- CoAl2TeO8 (space group Cmmm, No. 65), neutral V_O center (next to 2 Al and 1 Te), calculated in a cell of 24 atoms: PBEsol DOS within ~0.4 eV of EF 0.254 states/eV per atom, spin polarization near the Fermi level -41.48 %, total spin moment per cell 1.953 μB, largest local spin magnetic moment μ_spin 0.490 μB
- beta-LaS2(100) surface, 12.1 Å thin film: HISS ionization potential 4.87 eV
- Sr2SbAsO6 (space group C2/m): HSE12s calculated band gap 1.90 eV
- K2MoO2S2(001) surface (space group C2/c, No. 15), 4.1 Å thin film: HSE06 ionization potential 6.27 eV
- LaY2Cu2Al7 (space group C2/m), neutral La-on-Cu antisite, 36-atom cell: r2SCAN mean outward relaxation of the nearest neighbours around the defect 0.272 Å, maximum displacement of a host atom from its unrelaxed position 0.285 Å
- YFe2Ge2 (space group I4/mmm, No. 139), As_Ge center, doped with 10% arsenic: PBEsol unit-cell edge length a 3.961 Å, cell length c 9.843 Å, mean dopant–neighbour distance over the 5 closest atoms 2.341 Å, volumetric strain based on volume per atom -0.164 %
- Li8TaO6 (space group R-3, No. 148), S_O center, doped with 16.7% sulfur: vdW-DF3-opt2 DOS within ~0.4 eV of EF 0.293 states/eV per atom
- Ni3Ge2(10-11) surface (space group R-3m, No. 166), 8.3 Å thin film: r2SCAN workfunction 4.68 eV
- Hf2ZrNi(110) surface (space group P4/mmm, No. 123), 6.7 Å thin film: LDA DOS within ~0.2 eV of EF 1.335 states/eV per atom
- CaLaRh2Sn4 (space group P-1, No. 2): HSE06 E_form -0.84 eV atom⁻¹
- scheelite LiYF4: vdW-DF-cx (remark: doubtful: it includes the strain energy of another functional's geometry) E_form -3.92 eV atom⁻¹
- CdZn5S5Se (space group Cm, No. 8): PBEsol calculated max. energy gap near EF 1.352 eV, calculated gap between the highest occupied and lowest unoccupied levels 1.352 eV
- Nb2ZnAl3 (space group P63/mmc): r2SCAN DOS within ~0.4 eV of EF 0.354 states/eV per atom
- V5Se3S (space group Cm, No. 8): MACE-MPA-0 (machine-learned potential) cell volume per atom 15.4 Å3/atom
- Pd4Au3Sn2 (space group C2/m, No. 12): r2SCAN+D3(BJ) DOS within ~0.2 eV of EF 0.295 states/eV per atom
- LiZn2AlO4 (space group I-42m, No. 121), neutral Li_Al center, supercell size: 40 atoms, reference: pure elements: HSE06 (remark: doubtful: it includes the strain energy of another functional's geometry) formation energy E_f 9.06 eV